Simulation summary

A Zr atom (bonded to 7 O at 2.06 to 2.39 Å and 1 H at 2.15 Å; bonded to the added H; 6.1 Å into the orthorhombic Hf0.5Zr0.5O2 from the interface) at interstitial H (charge -1; 4.1 Å into the orthorhombic Hf0.5Zr0.5O2 from the interface) in a stack of orthorhombic-phase (100) Hf₀.₅Zr₀.₅O₂ on top of a-SiO₂ was studied in HSE06 (remark: one small model of the interface; the alloy is an ordered stand-in), where its intrinsic-atomic-orbital (IAO) charge of Zr (ground state) equals 1.57 e. A Zr atom (bonded to 6 O at 2.02 to 2.45 Å; 4.8 Å into the amorphous ZrO2 from the SiO2/ZrO2 interface nearest the channel's upper face) in a stack of ZrO₂ on Si(001) with an interfacial SiO₂ layer was studied in HSE06 (remark: one small model of the interface), where its intrinsic-atomic-orbital (IAO) charge of Zr (ground state) equals 1.63 e. A Zr atom (bonded to 7 O at 2.04 to 2.31 Å; 2.9 Å from the defect's centre; 3.1 Å into the amorphous ZrO2 from the interface) at an O vacancy (charge +1; spin moment 1 μB; 1.7 Å into the amorphous ZrO2 from the interface) in a stack of amorphous ZrO2 on amorphous Al2O3 was studied in HSE06 (remark: one small model of the interface; includes a wider rearrangement of the stack; the carrier is trapped on other atoms nearby), where its intrinsic-atomic-orbital (IAO) charge of Zr (ground state) equals 1.63 e.